Simulation summary

WC run on Ru7Al [P-6m2, no. 187] finished: density of states within about 0.2 eV of the Fermi level = 0.779 states/eV per atom
DFT (LDA) run on YAuSi [P63mc, no. 186] (remark: doubtful: it relaxed to a cell whose proportions differ from the given one's by over 8%) finished: density of states within about 0.2 eV of the Fermi level = 0.532 states/eV per atom
r2SCAN+SOC run on HfCo2Cu [P4/mmm, no. 123] finished: density of states within about 0.2 eV of the Fermi level = 0.416 states/eV per atom, largest spin moment on one atom = 0.725 μB, largest orbital moment on one atom, in size = 0.032 μB
DFT (r2SCAN) run on PdZn2 [Fm-3m, no. 225], on the lattice of PdAl2 finished: density of states within about 0.2 eV of the Fermi level = 0.296 states/eV per atom, mean Fermi velocity = 11.49 10⁵ m/s
DFT (PBEsol) run on TaAu6Al [P4/mmm], on the lattice of TaPt6Al finished: density of states within about 0.2 eV of the Fermi level = 0.512 states/eV per atom
LDA (VWN) run on MgIrGa [I4mm], +1% biaxial strain in the (001) plane finished: density of states within about 0.2 eV of the Fermi level = 0.444 states/eV per atom, mean Fermi velocity = 3.478 10⁵ m/s
MS0 run on TiHfGe [P4/nmm, no. 129] (remark: doubtful: the average over energy may be far from the value at the Fermi level itself, and can even change the other way) finished: density of states within about 0.2 eV of the Fermi level = 0.699 states/eV per atom
BLYP run on Ti4CdC2P [P-6m2, no. 187] finished: density of states within about 0.2 eV of the Fermi level = 0.698 states/eV per atom
rev-vdW-DF2 run on Ag4IrCu [I422, no. 97], on the lattice of Mg4IrCu finished: density of states within about 0.2 eV of the Fermi level = 0.504 states/eV per atom
DFT (LDA) run on Ti2Ni [I4/mmm], +1.2% biaxial strain in the (001) plane finished: density of states within about 0.2 eV of the Fermi level = 0.711 states/eV per atom, mean Fermi velocity = 3.605 10⁵ m/s, energy relative to the unstrained cell = 2.418 meV/atom, mean in-plane stress, positive in tension = 2.459 GPa
WC run on VRh [P2/m, no. 10], +1% biaxial strain in the (001) plane finished: density of states within about 0.2 eV of the Fermi level = 0.772 states/eV per atom
DFT (PBEsol) run on Al3W2V [P4/mmm], on the lattice of Ta3W2V finished: density of states within about 0.2 eV of the Fermi level = 1.340 states/eV per atom, spin polarisation near the Fermi level = 10.85 %, largest spin moment on one atom = 1.462 μB
LAK run on δ-titanium nitride, +2% biaxial strain in the (111) plane finished: density of states within about 0.2 eV of the Fermi level = 0.445 states/eV per atom, mean Fermi velocity = 6.754 10⁵ m/s, energy relative to the unstrained cell = 14.53 meV/atom, mean in-plane stress, positive in tension = 10.98 GPa
AM05 run on Zr2NiP [Amm2] finished: density of states within about 0.2 eV of the Fermi level = 0.765 states/eV per atom, mean Fermi velocity = 2.739 10⁵ m/s, Drude plasma energy (mean over directions) = 3.024 eV, resistivity times mean free path, ρλ (mean over directions) = 16.27 10⁻¹⁶ Ω m²
DFT (LDA) run on W7Ge [Pm-3] finished: density of states within about 0.2 eV of the Fermi level = 0.535 states/eV per atom
rVV10 run on Sb2Te [P4/nmm, no. 129] finished: density of states within about 0.2 eV of the Fermi level = 0.518 states/eV per atom
AM05 run on LaSc2Zn [P4/mmm, no. 123] finished: density of states within about 0.2 eV of the Fermi level = 1.276 states/eV per atom
hybrid DFT (HSE06) run on Sn2PbSi [P-6m2], -2% uniaxial strain along [0001] (remark: doubtful) finished: density of states within about 0.2 eV of the Fermi level = 0.119 states/eV per atom
hybrid DFT (HSE06) run on Ta2W4Ti [R-3m, no. 166] finished: density of states within about 0.2 eV of the Fermi level = 0.776 states/eV per atom
PBEsol+SOC run on YTiNbIr2 [I-4m2, no. 119] finished: density of states within about 0.2 eV of the Fermi level = 0.689 states/eV per atom
vdW-DF-C09 run on LaScAsTe [R3m, no. 160] finished: density of states within about 0.2 eV of the Fermi level = 0.677 states/eV per atom, mean Fermi velocity = 2.913 10⁵ m/s
DFT (LDA) run on Hf2SbS [R3m] finished: density of states within about 0.2 eV of the Fermi level = 0.614 states/eV per atom, mean Fermi velocity = 4.839 10⁵ m/s
HSE06+D3(BJ) run on VSCl [C2/m, no. 12] (remark: doubtful: the run may have ended in a false, metastable or unconverged electronic or spin state) finished: density of states within about 0.2 eV of the Fermi level = 0.114 states/eV per atom, spin polarisation near the Fermi level = -4.64 %, largest spin moment on one atom = 0.579 μB
DFT (r2SCAN) run on Y3In [P4/mmm] finished: density of states within about 0.2 eV of the Fermi level = 1.081 states/eV per atom, mean Fermi velocity = 2.391 10⁵ m/s, Drude plasma energy (mean over directions) = 2.832 eV, Drude plasma energy (in the basal plane) = 3.005 eV, Drude plasma energy (along c) = 2.450 eV, resistivity times mean free path, ρλ (mean over directions) = 19.39 10⁻¹⁶ Ω m²